First-principles data

Compound & Space group & Functional & Excess of the least direct gap over the band gap by HSE06 with spin-orbit coupling [eV] & Narrowing of HSE06's band gap by spin-orbit coupling [eV] \\
\hline
zinc-blende GaAs & F-43m & HSE06 with spin-orbit coupling & 0.00 & 0.12 \\
AgAuCl2 & Pccm & HSE06 with spin-orbit coupling & 0.06 & 0.08 \\
CdSb2Te4 & R-3m & HSE06 with spin-orbit coupling & 0.00 & 0.15 \\
Na3AlBi2 & Ibam & HSE06 with spin-orbit coupling & 0.00 & 0.54 \\